First-principles data

Mn_Ni at the NiSi$_{2}$(111) (Si-terminated)/TiN(111) (Ti-terminated) coincidence interface, area per solute 0.88 nm², supercell with 7:12 surface cells, rotation angle 10.9°, in-plane strains in TiN of -2.8% and -2.8% | DFT-r2SCAN (remark: not checked against measurements; an idealized interface, with no sites tried inside the TiN) | segregation energy from a substitutional site in bulk NiSi2 (negative if bound) (most stable site): 0.61 eV